Computed values

Formula  Case  Functional  Remark  Result
N_O point defect close to the interface of amorphous Al2O3 on amorphous InGaZn4O7  a-InGaZn4O7 side of interface 1, d = 6.4 Å  DFT-r2SCAN  one site in one model; a metastable level in HSE06; the glass itself may hold the carrier; a nearby site is lower; a lower state of another sort isn't counted; includes a wider rearrangement of the stack; the same calculation in HSE06 missed its lab check  thermodynamic charge-state transition energy (+5/+4) measured from the valence band top of amorphous InGaZn4O7 0.56 eV
Mg_Hf point defect close to the interface of amorphous HfO2 on amorphous InGaZn4O7  at a depth of 0.7 Å in amorphous HfO2 from interface 1, 5-fold coordinated by O  DFT-HSE06  one site in one model; a metastable level; involves a charge at which the stack's own anions bond to each other; not converged with the cell's size; this method missed its lab check  thermodynamic charge-state transition energy (+2/+1) measured from the valence band top of amorphous InGaZn4O7 1.76 eV; depth of the (+2/+1) defect level below the conduction band edge of amorphous InGaZn4O7 0.71 eV; thermodynamic charge-state transition energy (+2/+1) measured from the valence band top of amorphous HfO2 1.49 eV; depth of the (+2/+1) defect level below the conduction band edge of amorphous HfO2 4.07 eV